DFT results

[r2SCAN+U] CaCuGe2O6 (space group #14): Curie Weiss temperature = -3.9 K
[r²SCAN] Ba3Ti4Ta4O21 (barium titanium tantalum oxide) (space group #15): electron mass (along c) = 0.63 m_e, electron mass (along a) = 0.98 m_e, electron mass (along b) = 0.98 m_e
[r²SCAN] La4AgAu3 (space group Pmm2): unscreened plasma energy of free electrons = 3.71 eV, least unscreened plasma energy over polarisations = 3.46 eV, lowest plasmon = 10.40 eV, plasmonic quality −ε1/ε2 at 633 nm = 0.80, sunlight absorbed by an opaque piece = 38 %, daylight through a 10 nm film = 43 %
[r²SCAN] NaEuP2O7 (space group #14): bulk modulus = 79 GPa
[r²SCAN] Pd2OF2 (space group P1): mean Bader basin volume (Pd) = 15.7 Å³, mean Bader basin volume (O) = 10.8 Å³, mean Bader basin volume (F) = 12.8 Å³
[r²SCAN] LiEu2Ge3 (lithium europium germanide) (space group #58): field gradient Vzz (Li) = 0.01 ×10²¹ V/m²
[r2SCAN+rVV10] Ba3YTe4 (barium yttrium telluride) (space group #65): energy of formation = -1.9 eV per atom
[r²SCAN] La4SiSb2 (space group #122): mean spins with what they induce (La) = 0.28 μB
[r2SCAN+rVV10] (O2)Bi2F6 (space group #64): elastic constant (C44) = 11.4 GPa, elastic constant (C55) = 14.2 GPa, elastic constant (C66) = 11.6 GPa
[HSE] Au2RuF8 (gold ruthenium fluoride) (space group #2): calculated least direct gap = 0.39 eV
[r²SCAN] Ba2PtRhN2 (barium platinum rhodium nitride) (space group #47): wavelength (dip in reflectance) = 520 nm, reflectance (dip in reflectance) = 28 %
[r²SCAN] MgVTeO6 (space group P-31c): quadrupole coupling size (O) = 6.60 MHz, highest NQR line (O) = 1.80 MHz
[r²SCAN] Ca2TiRh4As3 (space group P-4m2): plasma frequency = 2.60 eV, rms Fermi velocity = 3.08 ×10⁵ m/s, resistivity times mean free path = 23.8 ×10⁻¹⁶ Ω m², lowest plasma frequency = 1.92 eV, highest plasma frequency = 2.88 eV, resistivity times mean free path along best axis = 19.8 ×10⁻¹⁶ Ω m²
[r2SCAN shifted to the HSE06 gap] Sc6IrO12 (scandium iridium oxide) (space group #148): refractive index at 589 nm (across c) = 2.58, refractive index at 589 nm (along c) = 2.65
[r²SCAN] SrInSi (strontium indium silicide) (space group #12): width of hyperbolic range = 0.00 eV, mean interband ε2 from 800 to 2500 nm = 21
[r2SCAN+rVV10] MnTeS (space group #156): reflectance (450 nm) = 43 %, reflectance (550 nm) = 48 %, reflectance (633 nm) = 46 %, reflectance (650 nm) = 45 %